Simulation summary

harmonic transition-state theory on RPBE//rev-vdW-DF2 gives the reaction SiH3N(CH3)2* → SiH2N(CH3)2* + H* on W(110) (remark: it probably has a faster way to split) a lg(k$_{fwd}$/s⁻¹) at 200 °C of 12.5, a lg(k$_{fwd}$/s⁻¹) at 300 °C of 12.6, a lg(k$_{fwd}$/s⁻¹) at 400 °C of 12.7, a 300 °C reverse rate constant per site at unit coverages, log10(k/s⁻¹) of 9.8 and a base-10 logarithm of the reactive sticking coefficient at 300 °C of 0.0.

harmonic transition-state theory on optB88-vdW//rev-vdW-DF2 predicts that the decomposition of adsorbed Ru(acac)(CO) to adsorbed Ru(CO) and adsorbed acetylacetonate on the (0001) surface of ruthenium (acac: acetylacetonate) (remark: the same calculation in rev-vdW-DF2 missed its lab check on barriers; DFT didn't follow the whole path) has a lg(k$_{fwd}$/s⁻¹) at 200 °C of 1.5, a lg(k$_{fwd}$/s⁻¹) at 300 °C of 3.2, a lg(k$_{fwd}$/s⁻¹) at 400 °C of 4.3 and a 300 °C reverse rate constant per site at unit coverages, log10(k/s⁻¹) of 6.8.

harmonic transition-state theory on RPBE//rev-vdW-DF2 predicts that scission of surface-bound CHNC into surface-bound CH and CN on Rh(111) has a lg(k$_{fwd}$/s⁻¹) at 200 °C of 7.5, a lg(k$_{fwd}$/s⁻¹) at 300 °C of 8.5, a lg(k$_{fwd}$/s⁻¹) at 400 °C of 9.3 and a 300 °C reverse rate constant per site at unit coverages, log10(k/s⁻¹) of 1.3.

harmonic transition-state theory on r²SCAN+rVV10//rev-vdW-DF2 predicts that the reaction Ir(EtCp)(chd)* + H* → Ir(chd)* + EtCpH* on Ir(111) (EtCpH: 1-ethylcyclopentadiene, chd: 1,3-cyclohexadiene) (remark: the same calculation in rev-vdW-DF2 missed its lab check on barriers; the path may rise further; only an estimate, as no saddle converged) has a log10(k$_{f}$/s⁻¹) at 200 °C, per site at unit coverages of -2.4, a log10(k$_{f}$/s⁻¹) at 300 °C, per site at unit coverages of 0.3, a log10(k$_{f}$/s⁻¹) at 400 °C, per site at unit coverages of 2.3 and a 300 °C reverse rate constant per site at unit coverages, log10(k/s⁻¹) of -21.6.